Simulation summary

| compound | space group | system | functional | remark | result |
|---|---|---|---|---|---|
| LiIrBi2O6 | R3 | - | r²SCAN+D3(BJ) | - | density of states within about 0.4 eV of the Fermi level 0.451 states/eV per atom |
| Sn2GaAg | P4/mmm | Ge substituting for Sn (Ge_Sn), 12.5% Ge doping | GGA-PBEsol | doubtful | density of states within about 0.4 eV of the Fermi level 0.351 states/eV per atom |
| Sr2Cu2Zn | C2/m | Au substituting for Cu, 1 in 14 | r²SCAN | - | density of states within about 0.4 eV of the Fermi level 0.500 states/eV per atom |
| Co8MoNbTa2 | P3m1 | neutral vacant Ta site (Va_Ta) (next to 12 Co, 1 Mo and 3 Nb), 36-atom supercell | GGA-PBEsol | - | density of states within about 0.4 eV of the Fermi level 1.431 states/eV per atom; spin polarisation near the Fermi level -6.65 %; net spin moment of the cell 9.861 μB; largest spin moment on one atom 0.656 μB |
| SnGaPt4 | P4/mmm | - | HSE03 | - | density of states within about 0.4 eV of the Fermi level 0.291 states/eV per atom |
| C14 Os2Yb | - | Ta substituting for Yb (Ta_Yb), 1/12 substitution | rMS-RPBEl | - | density of states within about 0.4 eV of the Fermi level 0.929 states/eV per atom |
| Co3Si2Ge | P-3m1 | - | mBEEF | - | density of states within about 0.4 eV of the Fermi level 0.311 states/eV per atom; spin polarisation near the Fermi level -21.94 %; largest spin moment on one atom 0.947 μB |
| Au2Ag2SnBi | I4mm | - | LDA | - | density of states within about 0.4 eV of the Fermi level 0.342 states/eV per atom |
| NbWS3Se | P3m1 | - | r²SCAN | - | density of states within about 0.4 eV of the Fermi level 0.371 states/eV per atom |
| TiPo | P63/mmc | Sb substituting for Po (Sb_Po), 1/18 substitution | GGA-PBEsol | doubtful: it relaxed to a cell whose proportions differ from the given one's by over 8% | density of states within about 0.4 eV of the Fermi level 0.849 states/eV per atom |
| SnInCu | R-3m | - | OFR2 | - | density of states within about 0.4 eV of the Fermi level 0.374 states/eV per atom |
| RuZr5 | P4/mmm | neutral vacant Zr site (Va_Zr) (site 2 of 3), 24-atom supercell | r²SCAN | - | density of states within about 0.4 eV of the Fermi level 1.092 states/eV per atom |
| 1T-ZrTe2 | - | Ba substituting for Zr (Ba_Zr), 1/9 substitution | TM | - | density of states within about 0.4 eV of the Fermi level 0.337 states/eV per atom |
| VHf4S9Te | P3m1 | neutral vacant S site (Va_S) (site 2 of 9), 45-atom supercell | HSE06+D3(BJ) | - | density of states within about 0.4 eV of the Fermi level 0.167 states/eV per atom; spin polarisation near the Fermi level 35.39 %; net spin moment of the cell 6.309 μB; largest spin moment on one atom 1.747 μB |
| IrMgP | P21/c | Rh substituting for Ir (Rh_Ir), 1/8 substitution | GGA-PBEsol | - | density of states within about 0.4 eV of the Fermi level 0.228 states/eV per atom |
| Hf5Te4 | I4/m | Mo substituting for Hf (12-fold site), 1 in 15 | vdW-DF3-opt2 | - | density of states within about 0.4 eV of the Fermi level 0.523 states/eV per atom |